Calculated properties

According to PBE0+SOC, Cd₂GaBiO₆ [#146] (remark: without LO-TO splitting) has an ω_max(Γ) of 669 cm^-1.

At the PET-OMAD-S (machine-learned potential) level, Cu3Au-type PtCu₃ (ε = +3% along [110], all other strain components zero) (remark: without LO-TO splitting) shows an ω_max(Γ) of 222 cm^-1.